DFT results

r²SCAN+SOC run on FeB2, (10-10) film, about 10 Å thick, with Mn for the outermost Fe (remark: doubtful) finished: vacuum work function = 4.51 eV
r²SCAN+D3(BJ) run on In2Ga4Te3S3, Bi_Te center (next to 3 Ga) in a sheet, 1/9 substitution (remark: doubtful) finished: vacuum work function = 5.53 eV
PBEsol run on Mg2CuAl, (0001) film, about 13 Å thick (on the ordered crystal's own axes), with Zn for the outermost Mg finished: vacuum work function = 4.08 eV
HSE06 run on Pt2Cu (R-3m), (0001) face, 13.2 Å slab finished: vacuum work function = 5.78 eV
PBEsol run on Nb2V3Mo2 (R-3m), (10-11) surface, 3.7 Å film finished: vacuum work function = 3.87 eV
PBEsol run on UWC2 (Pnma), (001) face, 5.5 Å slab finished: vacuum work function = 4.87 eV
MVS run on Cu3Au-type MnPd3, (111) face, 11.1 Å slab finished: vacuum work function = 4.64 eV
r²SCAN run on MgCu2In (Fm-3m), (110) face, 6.6 Å slab finished: vacuum work function = 4.36 eV
r²SCAN+rVV10 run on TaNi4Al5 (P4/mmm), (101) face, 11.2 Å slab finished: vacuum work function = 4.42 eV
HSEsol run on VMo4GeSi2 (I4/mcm), (101) face, 8.6 Å slab finished: vacuum work function = 4.35 eV
r²SCAN run on Pt3AgCu8 (C2/m), (001) face, 19.2 Å slab (remark: doubtful: the cells may differ in a second way, such as a distortion that only some of them made, so their differences needn't come from the stated change) finished: vacuum work function = 4.91 eV
HSE06 run on Zr3Sn (Pm-3m), (111) surface, 12.7 Å film finished: vacuum work function = 4.07 eV